Simulation summary

When ordered Al0.5In1.5O3 (space group Cm, no. 8) is calculated with GGA-PBEsol, the formation enthalpy is -1.9 eV per atom.